[TASK on r2SCAN+rVV10 geometries] ferroelectric Pca2_1 Hf0.5Zr0.5O2(001) film sandwiched between Mo(110) electrodes under short-circuit conditions, 8 cation layers, chemically ordered alloy, body-centered cubic Mo strained into lattice match with the film, sharp-interface monodomain model, P relative to Fm-3m fluorite, top-interface O excess of 1/2 per terminating cation, polarized from bottom to top (remark: not checked against measurements): Φn(top interface) − Φn(stoichiometric top interface) = 0.05 eV
[PBEsol on r2SCAN+rVV10 geometries] a shorted capacitor of polar (Pca21) HfO2 (001) between Mo(110) electrodes, 8 cation planes thick, bcc Mo strained to fit the film, abrupt single-domain model, polarization counted from cubic fluorite, with 1/2 H added for each outermost cation at its top interface, polarized toward the top interface (remark: not checked against measurements): Φn(top interface) − Φn(stoichiometric top interface) = -0.11 eV
[TASK on r2SCAN+rVV10 geometries] wurtzite AlN(0001) thin-film capacitor with its top and bottom Pt(111) electrodes shorted together, 8 cation planes thick, fcc Pt strained to fit the film, abrupt single-domain model, with 1/3 N removed for each outermost cation at its top interface, polarized toward the top interface (remark: not checked against measurements; an electrode reconstructed; an electrode reconstructed in the reference capacitor): Φn(top interface) − Φn(stoichiometric top interface) = -2.44 eV
[RPBE on r2SCAN+rVV10 geometries] short-circuited Rh/o-Hf0.5Zr0.5O2/Rh heterostructure (polar Pca2_1 phase, all layers (111)-oriented), 6 cation planes thick, ordered alloy, fcc Rh strained to fit the film, abrupt single-domain model, polarization counted from cubic fluorite, with 1/2 H added for each outermost cation at its top interface, polarized toward the top interface (remark: not checked against measurements): Φn(top interface) − Φn(stoichiometric top interface) = 0.01 eV